Calculated properties

crystal & symmetry & theory & remark & excess enthalpy over a mechanical mixture of P4/mmm NiPt and P4/mmm AlPt [meV/atom] \\
\hline
AlNi$_{3}$Pt$_{4}$ & I4/mmm & PBEsol & doubtful: the cell and its end members may not have kept one structure & -76.04 \\